DFT results

crystal	symmetry	system	theory	result
ZnSiS₃	Cc, monoclinic	uniaxial [001] strain of +3%	DFT-PBE	electron band mass 0.67 m_e
Mo₃VN₄	P3̄m1, trigonal	ε_biax = +2% in the (0001) plane	DFT-r2SCAN	D(E) averaged from about 0.2 eV below to about 0.2 eV above E_F 0.421 states/eV per atom; strain-induced change in total energy 15.89 meV per atom; mean in-plane normal stress in the tension-positive convention 12.90 GPa
Zr₂NbO₆	P3̄m1, trigonal	ε_biax = -1% in the (112̄0) plane	DFT-PBE	volume per atom 11 Å^3/atom
TiSiC₂	P3m1, trigonal	P3m1-type order, 25% pairs of dissimilar atoms	PET-OMat-S (machine-learned potential)	ΔH_f -0.1 eV atom⁻¹
GaInSc₂O₆	R3, rhombohedral	-	SevenNet-0 (machine-learned potential)	ΔH_f -2.6 eV atom⁻¹
Si₂GeSn	Pmm2, orthorhombic	ε_biax = +1% in the (001) plane	DFT-r2SCAN	strain-induced change in total energy 1.999 meV per atom; mean in-plane normal stress in the tension-positive convention 1.304 GPa
AuCu3-type Pb₃La	-	ε_biax = +1% in the (001) plane	PET-OMAD-S (machine-learned potential)	strain-induced change in total energy 0.238 meV per atom; mean in-plane normal stress in the tension-positive convention 0.131 GPa
Mo₂WZr₃N₆	P3m1, trigonal	10 GPa	DFT-r2SCAN	volumetric strain -3.192 %
HfBaS₃	P6₃/mmc, hexagonal	-	DFT-PBE	volume per atom 26 Å^3/atom
ScB₅P₆	Amm2, orthorhombic	-	GFN1-xTB (tight binding)	D(E) averaged from about 0.4 eV below to about 0.4 eV above E_F 0.623 states/eV per atom
delta′-Ti2N	I41/amd	+1.6% biaxial strain in the (001) plane	DFT-PBE	(001) out-of-plane strain -0.951 %
HfSeN₂S	I4̄m2, tetragonal	-	DFT-PBEsol	volume per atom 15 Å^3/atom